Within HSE03+SOC, Ag3SeF2 (010) [Immm] (7.7 Å thick film) is found to have a calculated E_gap of 0.00 eV.

TiNb2Cu (110) [P4mm] (4.6 Å thick film) was studied in r2SCAN+rVV10, where its calculated E_gap equals 0.00 eV.